Simulation summary

DFT (PBEsol) gives the neutral tantalum vacancy in TaW₃Mo₄ (Pmmm) (32-atom cell) an average DOS within approximately ±0.4 eV of the Fermi level of 0.585 states/eV per atom.
HSE06 hybrid DFT predicts that the La₂AsBi (112̄0) surface (R3̄m) (8.9 Å film) has a calculated E_gap of 0.34 eV.
PET-OMat-S (machine-learned potential) gives the Pb₃S₂Se (100) surface (Immm) (8.4 Å film) a surface energy per unit area of 0.24 J/m^2.
HSEsol gives a neutral Hf-on-Nb antisite in Hf2NbAg (P4/mmm) (32-atom cell) an average DOS within approximately ±0.4 eV of the Fermi level of 0.837 states/eV per atom.
WC predicts that FeAl₆ (Cmcm) has an average DOS within approximately ±0.4 eV of the Fermi level of 0.327 states/eV per atom.
vdW-DF predicts that a neutral gold-on-scandium antisite in BaScAuSe₃ (P2₁/m) (24-atom cell, from the pure elements) (remark: doubtful: it includes the strain energy of another functional's geometry) has a defect formation energy of 6.26 eV.
r2SCAN-L predicts that LaYSbTe (R3m) has an average DOS within approximately ±0.4 eV of the Fermi level of 0.473 states/eV per atom.
r2SCAN meta-GGA gives Gd substituting for Y in Y2NbIr3 (P63/mmc) (1 in 12) (remark: doubtful: it includes the strain energy of another functional's geometry) an energy of substitution of 0.25 eV.